{"compound": "tetragonal AgCuTl2S4", "space_group": "#121", "system": "ε_biax = +3.6% in the (001) plane", "method": "r2SCAN", "out-of-plane strain ε_⊥ for the (001) orientation [%]": -5.652}
{"compound": "Li2MgGeTe4", "space_group": "I-4", "system": "+2% biaxial strain in the (001) plane", "method": "r2SCAN", "out-of-plane strain ε_⊥ for the (001) orientation [%]": -2.711}